First-principles data

We ran rev-vdW-DF2 on Mg-substituted Ti₅Si₃(0001) (one Si replaced in the terminating Si/Ti plane) (off-site relaxation of Mg) (remark: not fully relaxed) and found that its vertical position of Mg above the clean surface's outermost atoms is 1.04 Å, its Mg off-centering distance is 1.09 Å, its r(Mg–nearest Ti) is 2.95 Å, its Bader charge of the magnesium atom is 0.41 e and its maximal displacement magnitude among host atoms is 0.49 Å.